{"formula": "zinc indium gallium oxide ZnInGaO4", "sg": "R3m, #160", "case": "Pb_Ga center, ordered model, charge +1", "xc": "HSE06", "remark": "its small supercell probably lowers the symmetry", "Pb–O distance to the 4 nearest O neighbors [Å]": 2.07, "k_stretch(Pb–O) for the 4 nearest O atoms [eV/Å²]": 12.5, "5th shortest Pb–O interatomic distance [Å]": 2.08, "Pb–O stretching force constant for the 5th nearest O atom [eV/Å²]": 12.0}